Calculations on Li2CeAgBi2 (space group P-3m1) with r²SCAN shifted to the HSE06 gap yield a long-wavelength limit of the optical refractive index n_∞ of 4.58, an ion-clamped dielectric constant of 21.0, an index of refraction at 589 nm of 3.93, a static electronic birefringence of 0.004, a Δn(589 nm) of 0.768 and a photon energy at which the direct absorption coefficient reaches 1 μm⁻¹ of 0.72 eV.

Calculations on Ag3TaS4 (space group P-43m) with r²SCAN+rVV10 shifted to the HSE06 gap yield a long-wavelength limit of the optical refractive index n_∞ of 2.27, an ion-clamped dielectric constant of 5.14, an index of refraction at 589 nm of 2.40, a ν_d of 12, a photon energy at which the direct absorption coefficient reaches 1 μm⁻¹ of 3.30 eV and a calculated absorption onset relative to the band gap of 0.53 eV.

With r²SCAN+U shifted to the HSE06 gap, we obtain for MnNbMoO6 (space group P42nm) a long-wavelength limit of the optical refractive index n_∞ of 2.62, an ion-clamped dielectric constant of 6.89, an index of refraction at 589 nm of 3.30, a static electronic birefringence of 0.238, a Δn(589 nm) of 0.946 and a photon energy at which the direct absorption coefficient reaches 1 μm⁻¹ of 1.88 eV.

With r²SCAN+U+rVV10 shifted to the HSE06 gap, we obtain for CsCeCo2Cl8 (space group R-3) a long-wavelength limit of the optical refractive index n_∞ of 1.66, an ion-clamped dielectric constant of 2.75, an index of refraction at 589 nm of 1.68, a static electronic birefringence of 0.020, a Δn(589 nm) of 0.022 and a ν_d of 58.

With r²SCAN+U shifted to the HSE06 gap, we obtain for Sr3Fe2MoO9 (space group C2/m) a long-wavelength limit of the optical refractive index n_∞ of 2.29, an ion-clamped dielectric constant of 5.25, an index of refraction at 589 nm of 2.44, a static electronic birefringence of 0.022, a Δn(589 nm) of 0.038 and a photon energy at which the direct absorption coefficient reaches 1 μm⁻¹ of 2.81 eV.

With r²SCAN shifted to the HSE06 gap, we obtain for EuB4O7 (space group Pmn2_1) a long-wavelength limit of the optical refractive index n_∞ of 1.73, an ion-clamped dielectric constant of 3.01, an index of refraction at 589 nm of 1.75, a static electronic birefringence of 0.004, a Δn(589 nm) of 0.004 and a ν_d of 70.

Calculations on SrAg2MnCl6 (space group R-3) with r²SCAN+U+rVV10 shifted to the HSE06 gap yield a long-wavelength limit of the optical refractive index n_∞ of 1.79, an ion-clamped dielectric constant of 3.21, an index of refraction at 589 nm of 1.82, a static electronic birefringence of 0.020, a Δn(589 nm) of 0.022 and a ν_d of 39.

Calculations on FrCrV2O7 (space group P2/c) with r²SCAN+U shifted to the HSE06 gap yield a long-wavelength limit of the optical refractive index n_∞ of 2.13, an ion-clamped dielectric constant of 4.55, an index of refraction at 589 nm of 2.21, a static electronic birefringence of 0.169, a Δn(589 nm) of 0.199 and a ν_d of 18.

With r²SCAN+rVV10 shifted to the HSE06 gap, we obtain for Ca3BiP (space group C2/m) a long-wavelength limit of the optical refractive index n_∞ of 3.08, an ion-clamped dielectric constant of 9.48, an index of refraction at 589 nm of 4.09, a static electronic birefringence of 0.053, a Δn(589 nm) of 0.219 and a photon energy at which the direct absorption coefficient reaches 1 μm⁻¹ of 1.70 eV.

With r²SCAN shifted to the HSE06 gap, we obtain for La(BF4)3 (space group P6_3/m) a long-wavelength limit of the optical refractive index n_∞ of 1.35, an ion-clamped dielectric constant of 1.84, an index of refraction at 589 nm of 1.36, a static electronic birefringence of 0.002, a Δn(589 nm) of 0.002 and a ν_d of 140.

When MnMoO4 (C2/m) is measured, the refractive index is 2.11 (mean index, strongly birefringent). With r²SCAN+U shifted to the HSE06 gap, we obtain for wolframite-type MnMoO4 a long-wavelength limit of the optical refractive index n_∞ of 2.48, an ion-clamped dielectric constant of 6.17, an index of refraction at 589 nm of 2.72, a static electronic birefringence of 0.273, a Δn(589 nm) of 0.372 and a photon energy at which the direct absorption coefficient reaches 1 μm⁻¹ of 2.69 eV.

Calculations on Ag3VSe3S (space group R3m) with r²SCAN+rVV10 shifted to the HSE06 gap yield a long-wavelength limit of the optical refractive index n_∞ of 2.56, an ion-clamped dielectric constant of 6.55, an index of refraction at 589 nm of 3.26, a static electronic birefringence of 0.006, a Δn(589 nm) of 0.015 and a photon energy at which the direct absorption coefficient reaches 1 μm⁻¹ of 2.04 eV.

With r²SCAN+rVV10 shifted to the HSE06 gap, we obtain for AgIn4GaSe8 (space group P-42m) a long-wavelength limit of the optical refractive index n_∞ of 2.65, an ion-clamped dielectric constant of 7.01, an index of refraction at 589 nm of 2.89, a static electronic birefringence of 0.046, a Δn(589 nm) of 0.165 and a photon energy at which the direct absorption coefficient reaches 1 μm⁻¹ of 1.44 eV.

With r²SCAN shifted to the HSE06 gap, we obtain for ScWN3 (space group R3c) a long-wavelength limit of the optical refractive index n_∞ of 3.21, an ion-clamped dielectric constant of 10.3, an index of refraction at 589 nm of 3.68, a static electronic birefringence of 0.457, a Δn(589 nm) of 0.662 and a photon energy at which the direct absorption coefficient reaches 1 μm⁻¹ of 2.52 eV.

Calculations on Cs2AgH3 (space group C2/c) with r²SCAN shifted to the HSE06 gap yield a long-wavelength limit of the optical refractive index n_∞ of 1.82, an ion-clamped dielectric constant of 3.32, an index of refraction at 589 nm of 1.90, a static electronic birefringence of 0.044, a Δn(589 nm) of 0.050 and a ν_d of 13.

Calculations on RbAuPSeS2 (space group C2/m) with r²SCAN+rVV10 shifted to the HSE06 gap yield a long-wavelength limit of the optical refractive index n_∞ of 2.36, an ion-clamped dielectric constant of 5.57, an index of refraction at 589 nm of 2.52, a static electronic birefringence of 0.103, a Δn(589 nm) of 0.084 and a photon energy at which the direct absorption coefficient reaches 1 μm⁻¹ of 2.57 eV.

With r²SCAN shifted to the HSE06 gap, we obtain for Rb3NiH5 (space group P4/mbm) a long-wavelength limit of the optical refractive index n_∞ of 1.70, an ion-clamped dielectric constant of 2.88, an index of refraction at 589 nm of 1.75, a static electronic birefringence of 0.004, a Δn(589 nm) of 0.009 and a ν_d of 17.

With r²SCAN+rVV10 shifted to the HSE06 gap, we obtain for CuGaSnSe4 (space group I-4) a long-wavelength limit of the optical refractive index n_∞ of 2.92, an ion-clamped dielectric constant of 8.51, an index of refraction at 589 nm of 3.44, a static electronic birefringence of 0.036, a Δn(589 nm) of 0.017 and a photon energy at which the direct absorption coefficient reaches 1 μm⁻¹ of 1.43 eV.

Calculations on Li3Ce2NpSe6 (space group C2/m) with r²SCAN shifted to the HSE06 gap yield a long-wavelength limit of the optical refractive index n_∞ of 2.42, an ion-clamped dielectric constant of 5.86, an index of refraction at 589 nm of 2.64, a static electronic birefringence of 0.187, a Δn(589 nm) of 0.341 and a photon energy at which the direct absorption coefficient reaches 1 μm⁻¹ of 2.19 eV.

With r²SCAN shifted to the HSE06 gap + spin-orbit coupling, we obtain for Fr2PbI2Cl2 (space group I4/mmm) a long-wavelength limit of the optical refractive index n_∞ of 1.98, an ion-clamped dielectric constant of 3.93, an index of refraction at 589 nm of 2.17, a static electronic birefringence of 0.139, a Δn(589 nm) of 0.141 and a photon energy at which the direct absorption coefficient reaches 1 μm⁻¹ of 2.22 eV.

With r²SCAN+rVV10 shifted to the HSE06 gap, we obtain for C10H8Br2Cl2CuN2 (space group P21/c) a long-wavelength limit of the optical refractive index n_∞ of 1.78, an ion-clamped dielectric constant of 3.18, an index of refraction at 589 nm of 1.82, a static electronic birefringence of 0.171, a Δn(589 nm) of 0.180 and a ν_d of 27.

With r²SCAN shifted to the HSE06 gap + spin-orbit coupling, we obtain for Ba4Bi2S (space group C2/m) a long-wavelength limit of the optical refractive index n_∞ of 3.30, an ion-clamped dielectric constant of 10.9, an index of refraction at 589 nm of 3.29, a static electronic birefringence of 0.417, a Δn(589 nm) of 0.335 and a photon energy at which the direct absorption coefficient reaches 1 μm⁻¹ of 0.57 eV.

With r²SCAN shifted to the HSE06 gap, we obtain for SrPtF6 (space group P-31c) a long-wavelength limit of the optical refractive index n_∞ of 1.57, an ion-clamped dielectric constant of 2.47, an index of refraction at 589 nm of 1.59, a static electronic birefringence of 0.018, a Δn(589 nm) of 0.019 and a ν_d of 52.

Calculations on BaSrZnP2 (space group Cmc21) with r²SCAN+rVV10 shifted to the HSE06 gap yield a long-wavelength limit of the optical refractive index n_∞ of 2.92, an ion-clamped dielectric constant of 8.54, an index of refraction at 589 nm of 3.48, a static electronic birefringence of 0.029, a Δn(589 nm) of 0.099 and a photon energy at which the direct absorption coefficient reaches 1 μm⁻¹ of 1.63 eV.

With r²SCAN+rVV10 shifted to the HSE06 gap, we obtain for Ruddlesden-Popper Rb3Cd2Cl7 a long-wavelength limit of the optical refractive index n_∞ of 1.70, an ion-clamped dielectric constant of 2.89, an index of refraction at 589 nm of 1.73, a static electronic birefringence of 0.003, a Δn(589 nm) of 0.004 and a ν_d of 36.

With r²SCAN+rVV10 shifted to the HSE06 gap, we obtain for Y3AsTe3 (space group P6_3/m) a long-wavelength limit of the optical refractive index n_∞ of 2.97, an ion-clamped dielectric constant of 8.81, an index of refraction at 589 nm of 3.11, a static electronic birefringence of 0.454, a Δn(589 nm) of 0.632 and a photon energy at which the direct absorption coefficient reaches 1 μm⁻¹ of 0.93 eV.

With r²SCAN+rVV10 shifted to the HSE06 gap, we obtain for Tl2RuCl4F2 (space group C2/m) a long-wavelength limit of the optical refractive index n_∞ of 2.15, an ion-clamped dielectric constant of 4.63, an index of refraction at 589 nm of 2.12, a static electronic birefringence of 0.199, a Δn(589 nm) of 0.188 and a photon energy at which the direct absorption coefficient reaches 1 μm⁻¹ of 1.93 eV.

With r²SCAN shifted to the HSE06 gap + spin-orbit coupling, we obtain for Fr2AgBi (space group Cmcm) a long-wavelength limit of the optical refractive index n_∞ of 2.92, an ion-clamped dielectric constant of 8.50, an index of refraction at 589 nm of 3.51, a static electronic birefringence of 0.386, a Δn(589 nm) of 1.317 and a photon energy at which the direct absorption coefficient reaches 1 μm⁻¹ of 1.24 eV.

With r²SCAN shifted to the HSE06 gap, we obtain for LiEuB3S6 (space group Cc) a long-wavelength limit of the optical refractive index n_∞ of 2.09, an ion-clamped dielectric constant of 4.35, an index of refraction at 589 nm of 2.21, a static electronic birefringence of 0.293, a Δn(589 nm) of 0.318 and a photon energy at which the direct absorption coefficient reaches 1 μm⁻¹ of 2.54 eV.

With r²SCAN shifted to the HSE06 gap, we obtain for BaMg3(CO3)4 (space group R32) a long-wavelength limit of the optical refractive index n_∞ of 1.64, an ion-clamped dielectric constant of 2.69, an index of refraction at 589 nm of 1.65, a static electronic birefringence of 0.154, a Δn(589 nm) of 0.161 and a ν_d of 69.

With r²SCAN shifted to the HSE06 gap, we obtain for NaScV2O7 (space group C2) a long-wavelength limit of the optical refractive index n_∞ of 1.99, an ion-clamped dielectric constant of 3.97, an index of refraction at 589 nm of 2.05, a static electronic birefringence of 0.091, a Δn(589 nm) of 0.096 and a ν_d of 22.

Calculations on Ra2YbAmO6 (space group Fm-3m) with r²SCAN shifted to the HSE06 gap yield a long-wavelength limit of the optical refractive index n_∞ of 2.08, an ion-clamped dielectric constant of 4.32, an index of refraction at 589 nm of 2.14, a ν_d of 22, a photon energy at which the direct absorption coefficient reaches 1 μm⁻¹ of 3.20 eV and a calculated absorption onset relative to the band gap of 0.14 eV.